{"formula": "HfTiNbSn (110)", "sg": "P4mm", "case": "9.9 Å film", "xc": "HSE", "N(E) within ~0.2 eV of EF [states/eV per atom]": 0.662}
{"formula": "LuAg4", "sg": "I4/m", "case": "(110) surface, 9.4 Å film", "xc": "r²SCAN", "N(E) within ~0.2 eV of EF [states/eV per atom]": 0.388}
{"formula": "PtSeTe", "sg": "P-3m1", "case": "sheet, 3 layers", "xc": "rev-vdW-DF2", "N(E) within ~0.2 eV of EF [states/eV per atom]": 0.326}
{"formula": "KPrO2", "sg": "R-3m", "case": "(11-20) surface, 3.6 Å film", "xc": "PBEsol+SOC", "N(E) within ~0.2 eV of EF [states/eV per atom]": 1.510, "maximum atom-resolved spin moment [Bohr magnetons]": 1.726, "maximum on-site orbital magnetic moment (absolute value) [Bohr magnetons]": 1.126}
{"formula": "purple gold (AuAl₂)", "case": "(311) surface plane, 16.3 Å film", "xc": "GGA-PBEsol", "N(E) within ~0.2 eV of EF [states/eV per atom]": 0.409}
{"formula": "RuRh2Pt6", "sg": "C2/m", "case": "(010) surface, 3.9 Å film", "xc": "r²SCAN", "N(E) within ~0.2 eV of EF [states/eV per atom]": 1.542}
{"formula": "Zr₂ZnN", "sg": "R-3m", "xc": "HSE", "N(E) within ~0.2 eV of EF [states/eV per atom]": 0.364, "mean Fermi velocity ⟨vF⟩ [10⁵ m/s]": 4.910}
{"formula": "Nb₂Cu (101)", "sg": "I4/mcm", "case": "5.7 Å film", "xc": "v2-sregTM", "N(E) within ~0.2 eV of EF [states/eV per atom]": 1.199}
{"formula": "CaBe2Ge2-type CeNi₂As₂ (100)", "case": "8.3 Å film", "xc": "HSE", "N(E) within ~0.2 eV of EF [states/eV per atom]": 0.510}
{"formula": "Ag₃Zn₃Al (0001)", "sg": "P6₃/m", "case": "11.1 Å film", "xc": "r²SCAN", "remark": "doubtful", "N(E) within ~0.2 eV of EF [states/eV per atom]": 0.227}
{"formula": "TaCu2Al", "sg": "P4/mmm", "case": "(110) surface, 10.1 Å film", "xc": "WC", "N(E) within ~0.2 eV of EF [states/eV per atom]": 0.618}
{"formula": "IrAu₂Zn₅ (100)", "sg": "I4/mmm", "case": "4.0 Å film", "xc": "LDA", "N(E) within ~0.2 eV of EF [states/eV per atom]": 0.327}
{"formula": "SrZrPI", "sg": "R3m", "xc": "v2-sregTM", "N(E) within ~0.2 eV of EF [states/eV per atom]": 0.415, "mean Fermi velocity ⟨vF⟩ [10⁵ m/s]": 1.590}
{"formula": "MnIr₄", "sg": "I4/m", "xc": "GGA-PBEsol", "remark": "not the ground state", "N(E) within ~0.2 eV of EF [states/eV per atom]": 1.017, "spin polarisation in the vicinity of the Fermi level [%]": 10.85, "maximum atom-resolved spin moment [Bohr magnetons]": 2.086}
{"formula": "Rh₅Pt₃ (110)", "sg": "P4/mmm", "case": "5.7 Å film", "xc": "HSE", "remark": "doubtful", "N(E) within ~0.2 eV of EF [states/eV per atom]": 0.859}
{"formula": "Mn₂Fe₃Pd₃Ni₂", "sg": "P4mm", "xc": "GGA-PBEsol", "remark": "not the ground state", "N(E) within ~0.2 eV of EF [states/eV per atom]": 0.815, "spin polarisation in the vicinity of the Fermi level [%]": -56.81, "G_VRH [GPa]": 76.16, "Young's modulus (Voigt–Reuss–Hill average) [GPa]": 200.3, "elastic constant C11 [GPa]": 295.5, "elastic constant C12 [GPa]": 76.09}